Computed values

Ga1 La2 N1 Y1 in P4/mmm; r2SCAN; distance between the nearest yttrium and nitrogen atoms 2.39 Å; distance between the nearest lanthanum and nitrogen atoms 2.53 Å; distance between the nearest lanthanum and gallium atoms 3.48 Å
Cu5 Sb1 in Cmmm; r2SCAN; DOS(E_F) 0.29 per eV per atom
Hf4 Ni15 Sn1 in P4/mmm; r2SCAN; total DOS at the Fermi energy calculated with SOC 0.10 per eV per atom
Ca1 Ga1 Ir2 Y1 in Imm2; r2SCAN; elastic constant C44 26.7 GPa; elastic constant C55 46.1 GPa; elastic constant C66 54.0 GPa
orthorhombic CaFeO3; r2SCAN+U; mean Bader effective charge Q_B of Ca 1.61 e; mean Bader effective charge Q_B of Fe 1.97 e; mean Bader effective charge Q_B of O -1.19 e
Ag1 In3 Y4 in P4/mmm; r2SCAN; modulus of elasticity in shear 31.3 GPa; elastic modulus 80.9 GPa; Poisson's ratio 0.29; mass per unit volume 6.48 g/cm³; bulk modulus −V(∂P/∂V) 64.5 GPa; Ranganathan–Ostoja-Starzewski anisotropy index 1.2
In1 Pt1 Sc1 in P-62m; r2SCAN; resistivity–mean free path product along the worst axis 22.0 ×10⁻¹⁶ Ω m²
TaNiRhPd in Pmmm; r2SCAN; Ta 5d partial density of states at the Fermi level per eV per Ta atom 0.25; Ni 3d partial density of states at the Fermi level per eV per Ni atom 0.090; Rh 4d partial density of states at the Fermi level per eV per Rh atom 0.060; Pd 4d partial density of states at the Fermi level per eV per Pd atom 0.045
Ti5Nb3 in Pmm2; r2SCAN; volume per atom 18 Å³ per atom
CaTiIr in P4/nmm; r2SCAN; distance between the nearest titanium and iridium atoms 2.52 Å; distance between the nearest calcium and iridium atoms 3.27 Å
Ca2HfRh4As3 in P-4m2; r2SCAN; imaginary part of the interband dielectric function at 0.5 eV 52; imaginary part of the interband dielectric function at 0.75 eV 33; imaginary part of the interband dielectric function at 1 eV 20; imaginary part of the interband dielectric function at 1.25 eV 21; imaginary part of the interband dielectric function at 1.5 eV 13; imaginary part of the interband dielectric function at 2 eV 16
Au1 S4 Sc6 in Cmcm; r2SCAN; calculated E_g (with SOC) 0.00 eV
C18H20 in P21/c; r2SCAN+rVV10; m_e* 3.40 m_e
Cu4 Hf1 Si2 in P42/mnm; r2SCAN; mean Bader effective charge Q_B of Hf 1.66 e; mean Bader effective charge Q_B of Cu -0.19 e; mean Bader effective charge Q_B of Si -0.45 e
Mg6Ni16Si7 in Fm-3m; r2SCAN; DOS(E_F) 0.58 per eV per atom
Al5 Hf1 Pd2 in I4/mmm; r2SCAN; plasma frequency ω_p 4.05 eV; root mean square (RMS) electron velocity on the Fermi surface 7.26 ×10⁵ m/s; ρ·λ 22.6 ×10⁻¹⁶ Ω m²; plasma frequency along the direction where it is lowest 2.91 eV; ω_p,max 4.51 eV; resistivity–mean free path product along the best axis 18.6 ×10⁻¹⁶ Ω m²
Ca4InAl in C2/c; r2SCAN; σ_abs/V for a small spherical nanoparticle in water at λ = 400–700 nm 36 μm²/μm³; σ_abs/V for a small spherical nanoparticle in water at λ = 700–1350 nm 4.8 μm²/μm³
Bi1 Cr1 O6 W1 in P42nm; r2SCAN with spin–orbit coupling; orbital magnetic moment of chromium with spins along c -0.036 Bohr magnetons; orbital magnetic moment of tungsten with spins along c -0.001 Bohr magnetons; Cr orbital magnetic moment (spin quantization axis along a) -0.039 Bohr magnetons; W orbital magnetic moment (spin quantization axis along a) -0.004 Bohr magnetons
LiEu3O4 in Pnma; r2SCAN; calculated band-gap energy 0.0 eV
B6 Cr2 Nd1 in Immm; r2SCAN; net non-4f magnetic moment 0.00 μB per formula unit
Pu2 Te6 Tl3 Y1 in C2/m; r2SCAN+rVV10; energy separation to the next valence band of the same spin 0.04 eV
HfPt8 in I4/mmm; r2SCAN; reflection dip wavelength λ_dip 440 nm; reflectance at the local minimum of the reflection spectrum 52 %
Ca2RhIn6 in P-3m1; r2SCAN; rhodium 4d occupation number per atom 8.5; centroid of the occupied Rh 4d PDOS (E_F = 0) -2.16 eV; indium 5s occupation number per atom 1.2; centroid of the occupied In 5s PDOS (E_F = 0) -5.53 eV; indium 5p occupation number per atom 2.2; centroid of the occupied In 5p PDOS (E_F = 0) -2.90 eV
Co1 Ru1 Sn1 Zr1 in F-43m; r2SCAN; imaginary part of the interband dielectric function at 3 eV 20; imaginary part of the interband dielectric function at 5 eV 12